DFT results

1. GaGdPd2Si2 (space group Cmmm): DFT (PBEsol) formation energy referenced to the P6/mmm phases of GdPd2Ga3 and GdPd2Si3 -19.44 meV per atom, Poisson's ratio (Voigt–Reuss–Hill average) 0.307, aggregate compressional wave velocity VP 5.068 km/s, polycrystalline transverse sound velocity 2.675 km/s, θD from the mean sound velocity 350.6 K